Calculations on tetragonal Li₂MgSiTe₄ (space group I4̄, no. 82) with the study of doping limits (r2SCAN, against HSE06's band edges) yield a p-type doping limit relative to the valence band maximum of 0.75 eV, an n-type doping limit below the CBM of 1.11 eV and a lower of the n-type and p-type doping limits of 0.75 eV.